1. monoclinic ordered Sc$_{0.6}$In$_{0.4}$N in C2/m: GGA-PBEsol ε$_s$ 44.0
2. tetragonal OsCaO$_4$ in I4$_1$/a: SevenNet-0 (machine-learned potential) G$_{Hill}$ 36.16 GPa, isotropic Young's modulus in the Voigt–Reuss–Hill (VRH) scheme 94.01 GPa, ν (Hill average) 0.300, polycrystalline longitudinal sound velocity 4.596 km s⁻¹, transverse elastic wave velocity in the polycrystal 2.457 km s⁻¹, elastic Debye temperature θ$_D$ 342.3 K
3. CsK2BiF6 in R3, at 6 GPa: GW (G0W0@r2SCAN) calculated minimum direct energy gap 7.794 eV
4. cubic ordered Cs$_{0.5}$Rb$_{0.5}$VN$_2$ in F$\bar{4}$3m: GGA-PBEsol (remark: doubtful) direction-averaged optical dielectric constant 19.10, polarization-averaged long-wavelength refractive index 4.370
5. hexagonal ZrLaSi$_3$ in P6$_3$/mmc, cell parameters taken from LaTaSi$_3$: v2-sregTM mean density of states in a window of roughly ±0.2 eV centred on E$_F$ 0.244 states/eV per atom
6. monoclinic ZnCu$_2$SiSSe$_3$ in Cm, +1.6% biaxial (001) strain at constant perpendicular cell length: LDA calculated minimum direct energy gap 0.438 eV
7. tetragonal LaCaBa$_2$Sb$_2$ in P$\bar{4}$m2: GGA-PBEsol (remark: doubtful: the average over energy may be far from the value at the Fermi level itself, and can even change the other way) mean density of states in a window of roughly ±0.2 eV centred on E$_F$ 1.650 states/eV per atom
8. orthorhombic PbMn$_4$Sr$_2$Ge$_3$ in Amm2: r²SCAN (remark: doubtful: it relaxed to a cell whose proportions differ from the given one's by over 8%; without LO-TO splitting) highest optical phonon frequency at Γ 224 cm-1
9. CrIn4 in Im-3m: LDA calculated bandgap energy 0.00 eV
10. trigonal Sc$_3$Sb$_2$Se in P$\bar{3}$m1: r²SCAN average volume per atom 23.7 A^3/atom
11. tetragonal Pt$_2$YBa in P4/mmm: GGA-PBEsol compression modulus 76 GPa
12. tetragonal Ta$_2$Ti in I4/mmm: r²SCAN bulk resistivity × MFP, basal plane 4.390 10⁻¹⁶ Ω m², (ρλ)_c 6.457 10⁻¹⁶ Ω m²